Simulation summary

1. (11-20)-oriented HfMoCN surface (space group P3m1), thickness t = 4.5 Å: DFT-PBEsol surface energy 2.94 J m-2
2. GaAl2B3N6 (space group Cm), neutral N monovacancy (next to 2 Al and 2 B), 36-atom supercell: DFT-PBEsol average outward displacement of the defect's nearest neighbors 0.018 angstrom, largest host-atom relaxation distance 0.288 angstrom
3. TiNbRu2 (space group Fm-3m): DFT (r2SCAN) density of electronic states g(E) within roughly 0.4 eV on either side of the Fermi level 1.018 states/eV per atom
4. (100)-oriented ZrO2 surface (space group C2/m), thickness t = 19.0 Å: DFT (r2SCAN) surface energy 1.01 J m-2 [observed: ZrO2 (amorphous): mean surface energy = 0.7 J/m² (surface enthalpy, derived from calorimetric data)]